crystal & symmetry & case & functional & remark & result \\
\hline
baddeleyite-type hafnium oxide & - & technetium at the hafnium position, net spin 1 μB at charge -4 and 0 μB at charge -5 & HISS & one charge is never the lowest (negative U); the host also self-traps holes; such values missed their lab check & emission width at 0 K (hole capture at charge -5) 0.50 eV \\
beta-Si3N4 & P63/m & Sb on Si's site, net spin 1 μB at charge 0 and 0 μB at charge -1, in a metastable form at charge -1 & DD-r2SCAN & one charge is never the lowest (negative U); such values missed their lab check & emission width at 0 K (electron capture at charge 0) 0.55 eV; emission width at 0 K (hole capture at charge -1) 0.57 eV \\
diamond cubic silicon & - & beryllium interstitial defect, net spin 1 μB at charge +1 and 0 μB at charge 0, in a metastable form at charge 0 & HISS & such values missed their lab check & emission width at 0 K (electron capture at charge +1) 0.08 eV; emission width at 0 K (hole capture at charge 0) 0.09 eV \\
4H-silicon carbide & #186 & silicon divacancy, on the hexagonal site of Si and the quasi-cubic site of Si, net spin 6 μB at charge -2 and 5 μB at charge -3, in a metastable form at charge -2 and -3 & HISS & the same atoms are lower as another defect; the pair isn't bound at some charges; such values missed their lab check & emission width at 0 K (hole capture at charge -3) 0.41 eV \\
wurtzite gallium nitride & - & tantalum at the gallium position, net spin 0 μB at charge +2 and 1 μB at charge +1 & DD-r2SCAN & such values missed their lab check & emission width at 0 K (hole capture at charge +1) 0.44 eV \\